First-principles data

low-density amorphous InGaZnO4 (4.75 g/cm³), Ga atom (bonded to 4 O; 2.89 Å from the defect) at an O vacancy (charge +2; the missing O was bonded to 1 In, 1 Ga and 1 Zn; nearest metals Zn at 2.0 Å, In at 2.3 Å, Ga at 2.9 Å, Zn at 3.2 Å and Ga at 3.3 Å); DFT-r2SCAN (remark: not checked against measurements; a learned potential made the glass; without the cell's charged background, about 0.2 eV higher per unit of positive charge; with the core hole its sign may differ); initial-state Ga 1s binding-energy shift (relative to its element's mean in the defect-free film): 0.78 eV; initial-state Ga 1s binding-energy shift (relative to the same atom without the defect): 0.34 eV